Calculated properties

a-InGaZnO₄ (cooling rate 3 K/ps), In atom (bonded to 5 O at 2.07 to 2.16 Å), quenched sample no. 2, free of defects
functional: r²SCAN
remark: such values missed their lab check, which had only other elements; a learned potential made the glass
¹¹⁵In quadrupole coupling C_Q (eQV_zz/h): 147 MHz
asymmetry parameter η of the electric field gradient tensor: 0.73

low-cristobalite SiO₂(101) with 4.9 single silanol groups per square nanometre, reaction Mo(CO)6 → Mo(CO)5* + CO (neutral ligand's displacement), 1.63 nm² slab cell
functional: transition-state theory on HSE06-D3(BJ)//r2SCAN+rVV10
remark: not checked against measurements
log10 k (s⁻¹) for barrier crossing from the adsorbed state, 300 °C: 1.1
log10 k (s⁻¹) for barrier crossing from the adsorbed state, 400 °C: 2.9